Simulation summary

1. Ca4Pd3Ge [Pmm2]: DFT (r2SCAN) energy of formation -0.68 eV/atom
2. Sc4Rh3Ir [I4/mmm]: DFT (r2SCAN) (remark: metallic, and in good metals electrons carry most of the heat) bulk over shear modulus 2.43, longitudinal sound speed 5.35 km/s, transverse sound speed 2.76 km/s, mean sound speed 3.09 km/s, Debye temperature 360 K, minimum lattice thermal conductivity 0.93 W/(m K)
3. MoCo2Rh [Cmcm]: DFT (r2SCAN) shear modulus 120 GPa, Young's modulus 309 GPa, Poisson ratio 0.29, density 10.5 g/cm³, hydrostatic bulk modulus 245 GPa, universal anisotropy index 0.19
4. Cs2NpTe3 [Cmcm]: r2SCAN+rVV10 electron mass (along c) 0.056 m_e, electron mass (along b) 48 m_e
5. K2PuS3 [C2/m]: r2SCAN+rVV10 mean Bader charge (K) 0.80 e, mean Bader charge (Pu) 1.98 e, mean Bader charge (S) -1.20 e
6. NpPuO5 [C2/c]: r2SCAN+U nearest neighbours (Np–O) 1.86 Å, nearest neighbours (Pu–O) 1.96 Å
7. CsCuCrF6 [Imma]: hybrid DFT (HSE06) calculated least direct gap 4.06 eV
8. MgHfCoRh [P4mm]: DFT (r2SCAN) states at the Fermi level 0.34 per eV per atom